| Formula | Space group | System | Functional | Theoretical bandgap [eV] |
|---|---|---|---|---|
| ZnTiN2 | Pna21 | (010) surface, 9.7 Å film | HSE06 | 2.97 |
| Ba2ScO4 (001) | I4/mmm | film thickness 19.8 Å | HSE06 | 0.00 |
| IrRh2Zn (100) | I4/mmm | film thickness 3.8 Å | LDA | 0.00 |
| CoZn8 | P-62m | - | PBEsol | 0.00 |